DFT results

With HSE06, we obtain for the (110) face of Si2CGe (No. 42) (thickness t = 4.9 Å) an ionization potential (IP) of 5.14 eV.

With HSE06, we obtain for the (010) face of BaO6Cl2 (No. 43) (thickness t = 6.7 Å) an ionization potential (IP) of 8.21 eV.